First-principles data

Task: estimate the DFT (r2SCAN) result for BABF (P6₃/m).
Answer: G 44.1 GPa, Young modulus 111 GPa, Poisson's ratio ν 0.26, mass per unit volume 4.47 g cm⁻³, modulus of hydrostatic compression 74.5 GPa and universal anisotropy factor AU 0.23

Q: What does r2SCAN+rVV10 give for AgCrP₂Se₆ (C2)?
A: The G is 16.6 GPa, the Young modulus is 42.3 GPa, the Poisson's ratio ν is 0.28, the mass per unit volume is 4.96 g cm⁻³, the modulus of hydrostatic compression is 25.7 GPa and the universal anisotropy factor AU is 3.2.

Q: What does DFT (r2SCAN) give for MnSe₈V₄ (F4̄3m)?
A: The G is 31.3 GPa, the Young modulus is 80.2 GPa, the Poisson's ratio ν is 0.28, the mass per unit volume is 5.36 g cm⁻³, the modulus of hydrostatic compression is 61.3 GPa and the universal anisotropy factor AU is 0.20.

Q: What does DFT (r2SCAN) give for LiO₆RuSr₃ (R3̄c)?
A: The G is 56.6 GPa, the Young modulus is 144 GPa, the Poisson's ratio ν is 0.27, the mass per unit volume is 5.21 g cm⁻³, the modulus of hydrostatic compression is 105 GPa and the universal anisotropy factor AU is 0.19.